Computed values

With r²SCAN+rVV10, we obtain for K2BaNpS4 (P2/m) a nearest neighbours (Np–S) of 2.67 Å, a nearest neighbours (Ba–S) of 3.07 Å and a nearest neighbours (K–S) of 3.12 Å.

Calculations on the aluminum molybdenum sulfide AlMo4S8 (F-43m, No. 216) with DFT-r2SCAN yield a nearest neighbours (Al–S) of 2.27 Å and a nearest neighbours (Mo–S) of 2.34 Å.

Calculations on GeTe (R-3m, No. 166) with r²SCAN+rVV10 yield a nearest neighbours (Ge–Te) of 2.75 Å.

With r²SCAN+rVV10, we obtain for C7H6O3S (P21/c, No. 14) a nearest neighbours (C–H) of 1.08 Å, a nearest neighbours (C–O) of 1.23 Å, a nearest neighbours (C–C) of 1.37 Å and a nearest neighbours (C–S) of 1.71 Å.

Calculations on CrGeRuO6 (P42nm, No. 102) with r²SCAN+U yield a nearest neighbours (Ge–O) of 1.87 Å, a nearest neighbours (Ru–O) of 1.93 Å and a nearest neighbours (Cr–O) of 1.94 Å.

Calculations on MnPd5Sb (P4/mmm) with DFT-r2SCAN yield a nearest neighbours (Pd–Sb) of 2.65 Å, a nearest neighbours (Mn–Pd) of 2.77 Å and a nearest neighbours (Pd–Pd) of 2.77 Å.

Calculations on the tantalum copper boride Ta4CuB (P4/mcc, No. 124) with DFT-r2SCAN yield a nearest neighbours (Ta–B) of 2.44 Å and a nearest neighbours (Cu–Cu) of 2.45 Å.

With DFT-r2SCAN, we obtain for Mg2PBr (R-3m, No. 166) a nearest neighbours (Mg–P) of 2.56 Å and a nearest neighbours (Mg–Br) of 3.05 Å.

With DFT-r2SCAN, we obtain for AcRa2SbO6 (R-3, No. 148) a nearest neighbours (Sb–O) of 2.01 Å, a nearest neighbours (Ac–O) of 2.44 Å and a nearest neighbours (Ra–O) of 2.92 Å.

Calculations on La3Mg7Ir4 (C2/m) with DFT-r2SCAN yield a nearest neighbours (Mg–Ir) of 2.66 Å and a nearest neighbours (La–Ir) of 2.95 Å.

Calculations on the thallium neptunium tin sulfide Tl3NpSn2S6 (C2/m, No. 12) with r²SCAN+rVV10 yield a nearest neighbours (Np–S) of 2.69 Å, a nearest neighbours (Sn–S) of 2.79 Å and a nearest neighbours (Tl–S) of 3.17 Å.

Calculations on KCuRuF6 (C2) with DFT-r2SCAN yield a nearest neighbours (Ru–F) of 1.94 Å, a nearest neighbours (Cu–F) of 1.95 Å and a nearest neighbours (K–F) of 2.62 Å.

With r²SCAN+rVV10, we obtain for the lanthanum ruthenium selenide La6RuSe5 (C2/m, No. 12) a nearest neighbours (La–Ru) of 2.87 Å and a nearest neighbours (La–Se) of 3.05 Å.

Calculations on the sodium zinc cobalt fluoride NaZnCo2F8 (Cmmm, No. 65) with r²SCAN+U yield a nearest neighbours (Co–F) of 1.92 Å, a nearest neighbours (Zn–F) of 2.01 Å and a nearest neighbours (Na–F) of 2.20 Å.

With DFT-r2SCAN, we obtain for the Zr-Cu-In compound Zr2CuIn (I4/mmm, No. 139) a nearest neighbours (Zr–Cu) of 2.74 Å, a nearest neighbours (Cu–In) of 2.79 Å and a nearest neighbours (Zr–Zr) of 3.13 Å.

Calculations on the hafnium manganese phosphide Hf2Mn12P7 (P-6, No. 174) with DFT-r2SCAN yield a nearest neighbours (Mn–P) of 2.28 Å and a nearest neighbours (Hf–P) of 2.74 Å.

Calculations on the La-Co-Au compound La4CoAu (C2/c, No. 15) with DFT-r2SCAN yield a nearest neighbours (La–Co) of 2.56 Å and a nearest neighbours (La–Au) of 3.13 Å.

Calculations on the cesium lithium protactinium telluride Cs2Li2PaTe4 (C2/m, No. 12) with r²SCAN+rVV10 yield a nearest neighbours (Li–Te) of 2.76 Å, a nearest neighbours (Pa–Te) of 3.08 Å and a nearest neighbours (Cs–Te) of 3.84 Å.

With DFT-r2SCAN, we obtain for the La-Y-Ni compound LaYNi (P21/m, No. 11) a nearest neighbours (La–Ni) of 2.74 Å and a nearest neighbours (Y–Ni) of 2.86 Å.

Calculations on the Ni-Zn-Ga compound Ni5ZnGa2 (I4/mmm, No. 139) with DFT-r2SCAN yield a nearest neighbours (Ni–Ga) of 2.43 Å, a nearest neighbours (Ni–Ni) of 2.46 Å and a nearest neighbours (Ni–Zn) of 2.46 Å.

Calculations on the rubidium magnesium neptunium sulfide Rb3Mg2NpS6 (C2/m, No. 12) with r²SCAN+rVV10 yield a nearest neighbours (Np–S) of 2.63 Å, a nearest neighbours (Mg–S) of 2.65 Å and a nearest neighbours (Rb–S) of 3.26 Å.

With DFT-r2SCAN, we obtain for the Ca-Ni-Ga compound CaNi5Ga7 (Imm2, No. 44) a nearest neighbours (Ni–Ga) of 2.41 Å, a nearest neighbours (Ga–Ga) of 2.58 Å and a nearest neighbours (Ca–Ga) of 2.82 Å.

Calculations on B2 MgEr with DFT-r2SCAN yield a nearest neighbours (Er–Mg) of 3.26 Å.

With r²SCAN+U, we obtain for the thallium vanadium fluoride Tl2VF6 (C2/m, No. 12) a nearest neighbours (V–F) of 1.81 Å and a nearest neighbours (Tl–F) of 2.92 Å.